near-interface O vacancy complexed with 2 F atoms at SiO2/GaN(1-100), 0.7 Å into the amorphous SiO2 from interface 1
functional: TASK
remark: one site in one model; shallow levels aren't counted
lowest-energy charge state with the Fermi level at the GaN valence band edge: 1 e
lowest-energy charge state with the Fermi level at the GaN CBM: 0.00 e

nitrogen dangling bond with three Ga neighbours plus an added F atom, near the interface of an Al2SiO5 on GaN(0001) stack, 1.2 Å into the GaN from interface 2, the N face, (000-1), of GaN against Al2SiO5
functional: TASK
remark: one site in one model; shallow levels aren't counted; a lower structure may be missing; the passivant doesn't stay bonded at the defect; the defect moves or rebonds away from this site; its depth differs with its charge
lowest-energy charge state with the Fermi level at the GaN valence band edge: -1 e
lowest-energy charge state with the Fermi level at the GaN CBM: -2 e